DFT results

Calculations on Bi on In's site in zinc-blende InP (F-43m) (net spin 0 μB at charge +2 and 1 μB at charge +1) with DD-r2SCAN + one-dimensional multiphonon theory with HSE06 coupling (remark: other routes probably dominate; such values missed their lab check badly, and real capture can be far faster) yield a hole capture cross section by direct multiphonon emission at 300 K for the defect in charge state +1 of 4.3e-19 cm².
Calculations on magnesium substituting for indium adjacent to an indium vacancy in cubic indium oxide (In sites with 6 O ligands, mean bond length 2.18 Å, and 6 O ligands, mean bond length 2.19 Å, net spin moment 3 μB when the charge is +1 and 2 μB when it is 0) with HSE06 + one-dimensional multiphonon theory (remark: the same atoms are lower as another defect; the carrier changes its orbital on the way; the host also self-traps holes; from an extrapolated curve; such values missed their lab check badly, and real capture can be far faster) yield a hole capture cross section by direct multiphonon emission at 300 K for the defect in charge state 0 of 4.5e-15 cm², a hole capture cross section by direct multiphonon emission at 150 K for the defect in charge state 0 of 7.4e-15 cm², a hole capture cross section by direct multiphonon emission at 450 K for the defect in charge state 0 of 3.2e-15 cm², a Cp (300 K, direct multiphonon capture, defect charge q = 0 before capture) of 2.4e-08 cm³/s and an Ea(σp) near 300 K, q = 0 before capture of -0.02 eV.
With HSE06 + one-dimensional multiphonon theory, we obtain for yttrium substituting for zirconium in ordered Hf₀.₅Zr₀.₅O₂ (Pc) (μ_tot(q = 0) = 1 μB, μ_tot(q = -1) = 0 μB) (remark: the same atoms are lower as another defect; the host also self-traps holes; from an extrapolated curve; near or past the s-wave limit, so it only shows fast capture; such values missed their lab check badly, and real capture can be far faster) a hole capture cross section by direct multiphonon emission at 300 K for the defect in charge state -1 of 1.1e-13 cm², a hole capture cross section by direct multiphonon emission at 150 K for the defect in charge state -1 of 1.7e-13 cm², a hole capture cross section by direct multiphonon emission at 450 K for the defect in charge state -1 of 8.5e-14 cm², a Cp (300 K, direct multiphonon capture, defect charge q = -1 before capture) of 8.2e-07 cm³/s and an Ea(σp) near 300 K, q = -1 before capture of -0.02 eV.
With HSE06 + one-dimensional multiphonon theory, we obtain for a substitutional gallium atom adjacent to a substitutional indium atom in alpha-germanium (μ_tot(q = 0) = 0 μB, μ_tot(q = -1) = 1 μB) (remark: the pair isn't bound at some charges; from an extrapolated curve; other routes probably dominate; such values missed their lab check badly, and real capture can be far faster) a direct multiphonon electron capture cross-section at 300 K, charge state 0 of 1.4e-18 cm², a direct multiphonon electron capture cross-section at 150 K, charge state 0 of 6.3e-21 cm², a direct multiphonon electron capture cross-section at 450 K, charge state 0 of 1.4e-17 cm², a Cn (300 K, direct multiphonon capture, defect charge q = 0 before capture) of 3.5e-11 cm³/s and an apparent activation energy for thermally activated electron capture, from σn(T) near 300 K, capture at charge 0 of 0.17 eV.
With r2SCAN + one-dimensional multiphonon theory with HSE06 coupling, we obtain for a tellurium vacancy in sphalerite zinc telluride (μ_tot(q = +2) = 0 μB, μ_tot(q = +1) = 1 μB) (remark: one charge is never the lowest (negative U); one vibration describes it poorly; near or past the s-wave limit, so it only shows fast capture; such values missed their lab check badly, and real capture can be far faster) a direct multiphonon electron capture cross-section at 300 K, charge state +2 of 4.4e-12 cm².
With HISS + one-dimensional multiphonon theory with HSE06 coupling, we obtain for silver substituting for zinc adjacent to an oxygen vacancy in wurtzite zinc oxide (μ_tot(q = 0) = 1 μB, μ_tot(q = -1) = 0 μB) (remark: one charge is never the lowest (negative U); near or past the s-wave limit, so it only shows fast capture; such values missed their lab check badly, and real capture can be far faster) a direct multiphonon electron capture cross-section at 300 K, charge state 0 of 1.6e-13 cm².
Calculations on zirconium substituting for gallium in cubic gallium arsenide (μ_tot(q = +1) = 0 μB, μ_tot(q = 0) = 1 μB) with DD-r2SCAN + one-dimensional multiphonon theory with HSE06 coupling (remark: other routes probably dominate; depends on where the coupling is taken; such values missed their lab check badly, and real capture can be far faster) yield a direct multiphonon electron capture cross-section at 300 K, charge state +1 of 2.6e-22 cm².
Calculations on cobalt substituting for titanium in rutile (titanium dioxide) (μ_tot(q = +1) = 2 μB, μ_tot(q = 0) = 1 μB) with r2SCAN + one-dimensional multiphonon theory with HSE06 coupling (remark: one charge is never the lowest (negative U); the same atoms are lower as another defect; one charge would lose its carrier to a band; depends on the cell's size; the host also self-traps holes; from an extrapolated curve; such values missed their lab check badly, and real capture can be far faster) yield a hole capture cross section by direct multiphonon emission at 300 K for the defect in charge state 0 of 2.6e-17 cm².
With HSE06 + one-dimensional multiphonon theory, we obtain for magnesium substituting for silicon adjacent to an oxygen vacancy in low quartz (silica) (overall spin moment 0 μB when the defect charge is 0, 1 μB when it is -1, metastable arrangement when it is 0) (remark: it has rearranged away from the named sites; the carrier changes its orbital on the way; one vibration describes it poorly; from an extrapolated curve; near or past the s-wave limit, so it only shows fast capture; depends on where the coupling is taken; such values missed their lab check badly, and real capture can be far faster) a direct multiphonon electron capture cross-section at 300 K, charge state 0 of 5.1e-14 cm², a direct multiphonon electron capture cross-section at 150 K, charge state 0 of 5.2e-14 cm², a direct multiphonon electron capture cross-section at 450 K, charge state 0 of 5e-14 cm², a Cn (300 K, direct multiphonon capture, defect charge q = 0 before capture) of 8.5e-07 cm³/s and an apparent activation energy for thermally activated electron capture, from σn(T) near 300 K, capture at charge 0 of 0.00 eV.
With HSE06 + one-dimensional multiphonon theory, we obtain for aluminum substituting for zinc adjacent to an indium vacancy in InGaZnO₄ (IGZO) (P2/m) (cations ordered, In site, first shell of 6 O with mean distance 2.19 Å, m_tot = 1 μB at q = -1 and 0 μB at q = -2) (remark: such values missed their lab check badly, and real capture can be far faster) a direct multiphonon electron capture cross-section at 300 K, charge state -1 of 4e-18 cm², a direct multiphonon electron capture cross-section at 150 K, charge state -1 of 8.1e-19 cm², a direct multiphonon electron capture cross-section at 450 K, charge state -1 of 8.5e-18 cm², a Cn (300 K, direct multiphonon capture, defect charge q = -1 before capture) of 9.4e-11 cm³/s and an apparent activation energy for thermally activated electron capture, from σn(T) near 300 K, capture at charge -1 of 0.05 eV.
With HISS + one-dimensional multiphonon theory with HSE06 coupling, we obtain for nickel substituting for magnesium in MgO (magnesium oxide) (Fm3̄m) (μ_tot(q = +2) = 0 μB, μ_tot(q = +1) = 1 μB) (remark: a lower electronic state was found; other routes probably dominate; depends on where the coupling is taken; such values missed their lab check badly, and real capture can be far faster) a hole capture cross section by direct multiphonon emission at 300 K for the defect in charge state +1 of 6.3e-23 cm².
With DD-r2SCAN + one-dimensional multiphonon theory with HSE06 coupling, we obtain for interstitial C in monoclinic ZrO2 (P21/c) (net spin 0 μB at charge +4 and 1 μB at charge +3, in a metastable form at charge +4) (remark: one charge is never the lowest (negative U); the host also self-traps holes; the repulsion is overstated; depends on where the coupling is taken; such values missed their lab check badly, and real capture can be far faster) a hole capture cross section by direct multiphonon emission at 300 K for the defect in charge state +3 of 1.1e-21 cm².
With DD-r2SCAN + one-dimensional multiphonon theory with HSE06 coupling, we obtain for aluminum substituting for silicon adjacent to silicon on the nitrogen site in β-silicon nitride (3-fold Si-coordinated N site, mean distance 1.74 Å, total magnetic moment 0 μB for q = 0 and 1 μB for q = -1, metastable configuration for q = 0) (remark: a lower electronic state was found; one charge is never the lowest (negative U); the pair isn't bound at some charges; such values missed their lab check badly, and real capture can be far faster) a direct multiphonon electron capture cross-section at 300 K, charge state 0 of 1.6e-23 cm².
With HSE06 + one-dimensional multiphonon theory, we obtain for Tc on Ti's site in tetragonal SrTiO3 (I4/mcm) (net spin 2 μB at charge +1 and 3 μB at charge 0) (remark: the carrier changes its orbital on the way; depends on the cell's size; may include a distortion of the host itself; other routes probably dominate; such values missed their lab check badly, and real capture can be far faster) a direct multiphonon electron capture cross-section at 300 K, charge state +1 of 8.3e-17 cm², a direct multiphonon electron capture cross-section at 150 K, charge state +1 of 7.3e-17 cm², a direct multiphonon electron capture cross-section at 450 K, charge state +1 of 1.2e-16 cm², a Cn (300 K, direct multiphonon capture, defect charge q = +1 before capture) of 9.5e-10 cm³/s and an apparent activation energy for thermally activated electron capture, from σn(T) near 300 K, capture at charge +1 of 0.02 eV.
With HSE06 + one-dimensional multiphonon theory, we obtain for a hydrogen interstitial defect in zinc-blende aluminum arsenide (μ_tot(q = 0) = 1 μB, μ_tot(q = -1) = 0 μB) (remark: one charge is never the lowest (negative U); from an extrapolated curve; such values missed their lab check badly, and real capture can be far faster) a direct multiphonon electron capture cross-section at 300 K, charge state 0 of 4.5e-16 cm², a direct multiphonon electron capture cross-section at 150 K, charge state 0 of 4.4e-17 cm², a direct multiphonon electron capture cross-section at 450 K, charge state 0 of 1.3e-15 cm², a Cn (300 K, direct multiphonon capture, defect charge q = 0 before capture) of 8.9e-09 cm³/s and an apparent activation energy for thermally activated electron capture, from σn(T) near 300 K, capture at charge 0 of 0.08 eV.
Calculations on sulfur substituting for nitrogen adjacent to a gallium vacancy in wurtzite gallium nitride (μ_tot(q = 0) = 2 μB, μ_tot(q = -1) = 1 μB) with r2SCAN + one-dimensional multiphonon theory with HSE06 coupling (remark: the carrier moves to other atoms on the way, and a lower barrier may exist; other routes probably dominate; such values missed their lab check badly, and real capture can be far faster) yield a hole capture cross section by direct multiphonon emission at 300 K for the defect in charge state -1 of 1.5e-17 cm².